DFT results

* bare Ir(111), reacted SiH2I2 (split into SiH (on Ir), H (on Ir) and 2 × I (on Ir)), coverage 0.98 per nm²: r2SCAN on r2SCAN+rVV10 geometries (remark: other products may be lower) work function with the adsorbate 4.47 eV
* a-GaZnO (Ga:Zn = 5:1), O atom (bonded to 2 Ga and 1 Zn; 3.95 Å from the defect) at interstitial H (charge +1; as a hydroxyl; nearest metals Ga at 2.5 Å, Ga at 2.5 Å, Zn at 2.5 Å, Zn at 2.5 Å and Ga at 2.6 Å): HSE06 on r2SCAN geometries (remark: such values missed their lab check; a learned potential made the glass; includes a lasting rearrangement of the glass) quadrupole coupling C_Q of ¹⁷O 5.57 MHz
* the aqueous oxidation of the Ge-Ge bond of GeH(GeH3)F-GeH3 (a cluster model of germanium) by peracetic acid, 3 further explicit waters, etchant at 1 mol/L, multistep oxidation: LC-ωPBE-D3(BJ)/SMD//B3LYP-D4 (remark: this method missed its lab check; ωB97M-V's barriers for Ge and SiGe are far above those from measured etch rates) Gibbs energy barrier at 25 °C (largest rise from the reactants or any minimum reached first) 139.9 kJ/mol, log10 of the Eyring rate per bond in s⁻¹ (25 °C, 1 mol/L of etchant) -11.7
* amorphous Ta₃₉Al₁₄N₄₇ (a-Ta₃₉Al₁₄N₄₇), spin-restricted: PBEsol on rescaled r2SCAN cells (remark: not checked against measurements; a learned potential made the glass) density 11.17 g/cm³
* amorphous indium gallium zinc oxide with an atomic ratio of In:Ga:Zn = 1:1:2, Zn atom (bonded to 5 O; to 4 O without the defect; 3.89 Å from the defect) at an O vacancy holding one H (charge +1; as H on metal; the missing O was bonded to 1 In, 1 Ga and 2 Zn; nearest metals Zn at 1.9 Å, Ga at 1.9 Å, In at 2.2 Å, Zn at 2.4 Å and In at 3.4 Å): DFT (r2SCAN) (remark: such values missed their lab check; a learned potential made the glass) quadrupole coupling C_Q of ⁶⁷Zn 15.6 MHz, field-gradient asymmetry η 0.12
* dissociative ionization of gaseous AlH₂(OH) into AlH(OH) + H⁺ + 2 e⁻ by electron impact: r2SCAN-D4//ωB97X-D3(BJ) (remark: not checked against measurements) thermochemical threshold energy at 0 K 17.00 eV
* beta-Si3N4 [P63/m], interstitial C, charge 0, spin 1, about Cs symmetry, nucleus: C with 1 N at 1.40 Å and 3 Si at 1.86 Å, part of the defect, 1.4 Å from the atom with the most spin: DD-PBE0 on HSE06 geometries isotropic ¹³C hyperfine coupling a -20.0 MHz, axial ¹³C hyperfine coupling b (A∥ = a + 2b) -0.52 MHz, net spin on the atom (in its Voronoi cell) 0.112 electrons
* amorphous-phase InGaZnO₄, H atom (neighbours In at 1.72 Å (which has 4 O), Zn at 1.84 Å (5 O); nearest O at 2.50 and 2.63 Å; H at 2.21 Å) at an O vacancy holding two H (charge 0; as two H on metals; the missing O was bonded to 1 In and 2 Ga; nearest metals Ga at 2.0 Å, Ga at 2.0 Å, In at 2.4 Å, Zn at 2.9 Å and Zn at 3.0 Å): DFT (r2SCAN) (remark: such values missed their lab check, which had only other elements; a learned potential made the glass) quadrupole coupling C_Q of ²H 0.084 MHz, field-gradient asymmetry η 0.09
* an isolated pair of neutral Xe and Hf atoms, lowest electronic state found, head-on collision, by centre-of-mass energy: scalar-relativistic LDA (remark: not checked against measurements) distance of closest approach (at 300 eV) 1.002 Å, distance of closest approach (at 1000 eV) 0.745 Å, distance of closest approach (at 3000 eV) 0.550 Å
* the Σ19 (331)[1-10] symmetric tilt grain boundary in fcc Ag: DFT (r2SCAN) shortest Ag-Ag distance 2.75 Å
* [Ge(HPO₄)(OH)₃]- in aqueous media, tetrahedral, singlet, ligand bound by 1 phosphoryl O, protonated at phosphoryl O; ligand, in any protonation state: phosphate: ωB97M-V/SMD//B3LYP-D4 with 12 explicit outer waters total intrinsic atomic orbital charge on the outer waters -0.17 e
* fluorite AuAl2(110) roughened by a half-monolayer strip of its own atoms between two straight steps, inter-step distance around 12.0 Å, slab cross-section 102 Å²: DFT (r2SCAN) (remark: not checked against measurements; the bare face reconstructs in this cell) fraction of reflected electrons that keep their in-plane wavevector 0.42, fraction of electrons reflected into another band 0.34